DFT results

| Crystal | Symmetry | System | Functional | Remark | Surface energy [J/m²] |
|---|---|---|---|---|---|
| Ru4Rh3 | P63/m | (0001) surface, 10.7 Å film | PET-OMat-S (machine-learned potential) | - | 2.39 |
| LaTlSeTe | R3m | (11-20) facet, d_slab = 4.5 Å | DFT-HSE06 | - | 0.38 |
| ordered In0.8Ga0.2Te | Immm | (010) facet, d_slab = 12.3 Å | DFT-HSE06 | doubtful: it includes the strain energy of another functional's geometry | 0.14 |
| Cd4ZnS5 | Imm2 | (100) surface, 8.1 Å film | DFT-HSE06 | - | 0.38 |
| Ti3Ga | Pm-3m | (111) facet, d_slab = 11.5 Å | DFT-HSE06 | doubtful: it includes the strain energy of another functional's geometry | 2.07 |
| MgTi4Rh5 | P4/mmm | (110) facet, d_slab = 6.6 Å | PET-OMat-S (machine-learned potential) | - | 1.59 |
| TaMo | P4/nmm | (100) surface, 4.8 Å film | DFT-r2SCAN | - | 3.43 |
| GaAl2As3 | P3m1 | (11-20) facet, d_slab = 4.0 Å | MACE-MPA-0 (machine-learned potential) | - | 0.60 |